DFT results

A Si atom occupying a Hf lattice site complexed with a Si atom occupying a Hf lattice site (Si$_{Hf}$–Si$_{Hf}$) in monoclinic hafnium oxide [P2$_{1}$/c, monoclinic] (lowest formation energy configuration for each q) was studied in HSE (remark: the supercell may bias an open shell's anisotropy; it may have changed its form; not checked against measurements), where its defect level E(+1/0) − E$_{v}$, (001) biaxial strain of -2% equals 0.952 eV.